According to r2SCAN on HSE06 geometries, a pair made of Fe replacing Ga and In replacing Ga in GaN (gallium nitride) (charge +1, spin 2, about Cs symmetry, nucleus: Ga with 4 N at 1.93 to 1.96 Å, 3.24 Å from the atom with the most spin, mean of 2 alike) has a quadrupole coupling eQVzz/h of ⁶⁹Ga of 10.5 MHz and a net spin on the atom (in its Voronoi cell) of 0.015 electrons.

At the r2SCAN on HSE06 geometries level, Te replacing O in beta-Ga₂O₃ (charge +1, spin 1/2, on the O site with 3 Ga at a mean 1.91 Å, about Cs symmetry, nucleus: Ga with 3 O at 1.82 to 1.83 Å and 1 Te at 2.51 Å, 2.51 Å from the atom with the most spin) (remark: this charge is never the stable one) shows a quadrupole coupling eQVzz/h of ⁶⁹Ga of 46.4 MHz and a net spin on the atom (in its Voronoi cell) of 0.001 electrons.

At the r2SCAN on HSE06 geometries level, N at an interstitial site in InGaZnO₄ (indium gallium zinc oxide) in P2/m (Ga and Zn ordered in rows, charge 0, spin 1/2, about Cs symmetry, nucleus: Ga with 1 N at 1.91 Å and 4 O at 1.93 to 1.94 Å, 1.91 Å from the atom with the most spin) shows a quadrupole coupling eQVzz/h of ⁶⁹Ga of -34.2 MHz and a net spin on the atom (in its Voronoi cell) of -0.001 electrons.